Computed values

Task: estimate the GAM result for TaW2S6 (Cm) (-1.6% uniaxial strain along [010]).
Answer: near-Fermi-level density of states (DOS, window half-width ≈ 0.2 eV) 0.317 states/eV per atom